Calculated properties

Formula	Symmetry	Case	Theory	Result
PTeSe	C2/m, monoclinic	-	PET-OMAD-S (machine-learned potential)	lowest optical-branch frequency at the BZ center (negative for an imaginary mode) -47.87 cm⁻¹
Ga2AlBSb4	P3m1, trigonal	under biaxial strain of +1% in the (0001) plane	r²SCAN	cell length a 4.215 Å; lattice parameter c 13.88 Å; crystal density 5.162 g/cm3; mean NN distance 2.531 Å; shortest Ga–X distance (X in the first shell) 2.612 Å; largest Ga–ligand distance in the first coordination shell 2.659 Å